{"formula": "non-crystalline Si₄O₅N₂", "case": "one H2 molecule, most stable location in one simulation box, center-to-nearest-atom distance in undisturbed glass: 2.76 Å, shortest contact: H···O 2.45 Å", "xc": "r2SCAN+rVV10", "remark": "not checked against measurements; a learned potential made the glass", "energy of solution from the gas phase (negative if energetically favourable) [eV]": -0.11, "zero-point vibrational energy (ZPVE) correction to the solution energy [eV]": 0.09}
{"formula": "interstitial Mo in a-SiOₓ with stoichiometry parameter x = 1.5", "case": "charge q = +1, EF − E_VBM = Eg/2, mean of the per-cell minimum-energy sites", "xc": "HSE06 on r2SCAN geometries", "remark": "not checked against measurements; the glass is a bond-switching model; the glass settled further in some cells", "E_sol (ref. free Mo atom) [eV]": -1.11}
{"formula": "Pb_i in amorphous Al₂O₃", "case": "charge q = +1, EF − E_VBM = Eg/2, mean of the per-cell minimum-energy sites", "xc": "HSE06 on r2SCAN geometries", "remark": "not checked against measurements; a learned potential made the glass; the glass settled further in some cells", "E_sol (ref. free Pb atom) [eV]": -0.13}
{"formula": "hydrogenated amorphous silicon carbide (SiC:H) with 42% H (modelled as Si40C44H60)", "case": "one triplet O2 molecule, at one cell's lowest site, centred 2.92 Å from the nearest atom of the undisturbed glass, closest contact O to H 2.63 Å", "xc": "r2SCAN on r2SCAN+rVV10 geometries", "remark": "not checked against measurements; the glass is a bond-switching model; the search can miss sites where the gas takes an electron or reacts", "energy of solution from the gas phase (negative if energetically favourable) [eV]": -0.11}
{"formula": "densified a-SiO₂", "case": "one Cl2 molecule, most stable location in one simulation box, center-to-nearest-atom distance in undisturbed glass: 2.18 Å, shortest contact: Cl···O 2.44 Å", "xc": "r2SCAN+rVV10", "remark": "not checked against measurements; the glass is a bond-switching model; for the intact gas, which may also react with the glass", "energy of solution from the gas phase (negative if energetically favourable) [eV]": 0.86, "zero-point vibrational energy (ZPVE) correction to the solution energy [eV]": 0.05}
{"formula": "organosilicate glass (SiCOH) with one methyl group to each Si (modelled as Si22C22O33H66)", "case": "one Ne atom, at one cell's lowest site, centred 2.6 Å from the nearest atom of the undisturbed glass, closest contact Ne to H 2.62 Å", "xc": "r2SCAN+rVV10", "remark": "not checked against measurements; the glass is a bond-switching model", "energy of solution from the gas phase (negative if energetically favourable) [eV]": -0.13, "zero-point vibrational energy (ZPVE) correction to the solution energy [eV]": 0.01}
{"formula": "TiSi₂", "sg": "#70", "case": "manganese interstitial (Mnᵢ)", "xc": "optB86b-vdW on r2SCAN geometries", "remark": "not checked against measurements", "solution energy of Mn relative to bulk Mn [eV]": 1.91}
{"formula": "borophosphosilicate glass with three B and two P to 14 Si (modelled as Si28B6P4O75)", "case": "one triplet O2 molecule, at one cell's lowest site, centred 3.11 Å from the nearest atom of the undisturbed glass, closest contact O to O 3.05 Å", "xc": "rev-vdW-DF2 on r2SCAN+rVV10 geometries", "remark": "not checked against measurements; the glass is a bond-switching model; the search can miss sites where the gas takes an electron or reacts", "energy of solution from the gas phase (negative if energetically favourable) [eV]": -0.26}
{"formula": "non-crystalline ZrSiO₄", "case": "one He atom, most stable location in one simulation box, center-to-nearest-atom distance in undisturbed glass: 2.71 Å, shortest contact: He···O 2.72 Å", "xc": "r2SCAN+rVV10", "remark": "not checked against measurements; a learned potential made the glass", "energy of solution from the gas phase (negative if energetically favourable) [eV]": 0.02, "zero-point vibrational energy (ZPVE) correction to the solution energy [eV]": 0.04}
{"formula": "Al₃Ti", "sg": "#139", "case": "zirconium incorporated on the titanium sublattice (Zr_Ti), element-rich limits at μi = μi(pure element) or where a vacancy formation energy reaches zero, other compounds neglected", "xc": "optB86b-vdW on r2SCAN geometries", "remark": "not checked against measurements", "Zr impurity formation energy in the Ti-rich limit, referenced to bulk Zr [eV]": -0.12, "Zr impurity formation energy in the Al-rich limit, referenced to bulk Zr [eV]": -1.73}
{"formula": "a-SiCN:H (39 at.% H, Si₃₆N₂₂C₂₈H₅₄)", "case": "one Cl2 molecule, most stable location in one simulation box, center-to-nearest-atom distance in undisturbed glass: 2.22 Å, shortest contact: Cl···H 2.43 Å", "xc": "rev-vdW-DF2 on r2SCAN+rVV10 geometries", "remark": "not checked against measurements; the glass is a bond-switching model; for the intact gas, which may also react with the glass", "energy of solution from the gas phase (negative if energetically favourable) [eV]": 0.21}
{"formula": "Pd₂Si", "sg": "#189", "case": "F bound to the Pd vacancy, lowest-energy V_Pd site, F neighbors: 1 Si, incl. E_f(V_Pd), μ_F from F₂(g), μ_Pd from pure Pd", "xc": "r2SCAN+rVV10 on rescaled r2SCAN geometries", "remark": "not checked against measurements", "E_sol (no ZPE) [eV]": -0.54, "energy of dissolution (r2SCAN ZPVE included) [eV]": -0.52}